First-principles data

## Al$_{4}$AsN$_{3}$ (Pmm2, orthorhombic)
PET-OMAD-S (machine-learned potential) results
ΔE$_{f}$: -1.0 eV per atom

## AgNbPtRh (I-4m2, tetragonal)
LDA results
atomic volume: 15 Å3/atom

## AlGaN$_{3}$Sc (I4mm, tetragonal), at 5 GPa
r2SCAN results
remark: without LO-TO splitting
highest optical phonon frequency at Γ: 758 cm^-1

## zinc(II) selenide (ZnSe) (Fm-3m, cubic), +2% (001) biaxial strain
HSE03 results
DOS within ~0.2 eV of E$_{F}$: 0.201 states/eV per atom
average Fermi velocity: 3.971 10⁵ m/s
ΔE vs. the undeformed cell: 5.826 meV atom⁻¹
mean biaxial stress (tension positive): 2.304 GPa

## Al$_{3}$LaPt$_{4}$ (R-3m, rhombohedral), +2.25% (11-20) biaxial strain
r2SCAN results
c-axis lattice parameter: 27.52 Å
mass density: 11.43 g/cm3
mean nearest-neighbor separation: 2.622 Å
minimum first-shell distance around Al: 2.526 Å
maximum distance from Al to its first-shell neighbors: 2.775 Å
out-of-plane strain ε$_{⊥}$ for the (11-20) orientation: -1.877 %

## KLiMgSe$_{2}$ (I-4m2, tetragonal)
SCAN0 results
computed E$_{g}$: 4.5 eV

## CPbSi$_{4}$ (Imm2, orthorhombic), -3.6% axial strain in the [010] direction
r2SCAN results
DOS within ~0.2 eV of E$_{F}$: 0.246 states/eV per atom
ΔE vs. the undeformed cell: 11.63 meV atom⁻¹
σ (uniaxial, tension positive): -5.614 GPa

## AlCo$_{2}$Si (Fm-3m, cubic), +1.6% (110) biaxial strain
PBEsol results
atomic volume: 11 Å3/atom

## CuSSe$_{2}$SnY (Cc, monoclinic)
r2SCAN+rVV10 results
computed E$_{g}$: 1.4 eV

## BaN$_{8}$OSi$_{6}$ (Imm2, orthorhombic), at 6 GPa
B3LYP results
computed minimum direct band gap: 6.222 eV

## In2AlP2As (Cm), at 1.5 GPa
PBEsol results
softest optical mode frequency at q = 0 (negative if unstable): 39.85 cm^-1

## θ-tantalum mononitride (P-6m2, hexagonal)
optB88-vdW results
softest optical mode frequency at q = 0 (negative if unstable): 513.1 cm^-1

## Ag$_{7}$O$_{6}$Ta (R3, rhombohedral)
r2SCAN results
remark: doubtful
direction-averaged optical dielectric constant: 6.117
directionally averaged long-wavelength refractive index: 2.473

## BaAg2SiSe4 (I-42m)
HISS results
remark: without LO-TO splitting
highest optical phonon frequency at Γ: 433 cm^-1

## Ag$_{4}$As$_{2}$Ca (R-3m, rhombohedral), in the unit cell of Ag$_{4}$CaSb$_{2}$
PBEsol results
remark: without LO-TO splitting
highest optical phonon frequency at Γ: 144 cm^-1

## Co2ZnGe2 (P-3m1)
PET-OMat-S (machine-learned potential) results
atomic volume: 14 Å3/atom